Simulation summary

| Crystal | Space group | System | Theory | Remark | Result |
|---|---|---|---|---|---|
| tetragonal NaK2Br3 | I4/mmm, no. 139 | - | LDA | - | m_h* (harmonic average over directions) 1.137 mₑ; arithmetic mean of the Voigt and Reuss shear moduli 11.00 GPa; aggregate Young's modulus Y (VRH) 28.56 GPa; second-order elastic constant C11 37.66 GPa; second-order elastic constant C12 26.63 GPa |
| Au3SeF2 | Immm | - | HSE06 | - | min. optical phonon freq. at Γ (imag. as negative) -48.01 cm⁻¹ |
| tetragonal MgPt2Al | P4/mmm, no. 123 | on the lattice of MgAu2Al | GGA-PBEsol | without LO-TO splitting | highest phonon wavenumber at q = 0 (without LO–TO splitting) 261 cm⁻¹ |
| rhombohedral Al4BAs5 | R3m, no. 160 | - | PET-MAD-S 1.6 (machine-learned potential) | - | E_f -0.38 eV per atom |
| LiAgAl2S4 | I-4 | - | HSE06 | - | min. optical phonon freq. at Γ (imag. as negative) 70.19 cm⁻¹ |
| cubic Al2LaCu | F-43m, no. 216 | - | LAK | - | E_f -0.18 eV per atom |
| hexagonal ScTiN | P-6m2, no. 187 | on the lattice of ScZrN | MS1 | - | density of states within about 0.2 eV of the Fermi energy 0.535 states/eV per atom |
| monoclinic Sr5N2S2 | C2/m, no. 12 | - | GGA-PBEsol | - | average electron effective mass 0.28 mₑ |
| Sc2SiGeO7 | Cm | -0.75% biaxial strain in the (001) plane | HSE06 | - | computed E_gap 6.51 eV |
| 211 MAX phase Hf2AlC | - | - | GGA-PBEsol | - | density of states within about 0.2 eV of the Fermi energy 0.292 states/eV per atom; arithmetic mean of the Voigt and Reuss shear moduli 111.3 GPa; aggregate Young's modulus Y (VRH) 265.4 GPa; second-order elastic constant C11 304.5 GPa; second-order elastic constant C12 68.12 GPa; second-order elastic constant C13 70.85 GPa |
| SrOs2O6 | P-31m | - | HSE06 | - | mean atomic volume 13.9 A^3/atom |
| Zr6GaSb | Pm-3 | - | HSE06 | - | computed E_gap 0.00 eV |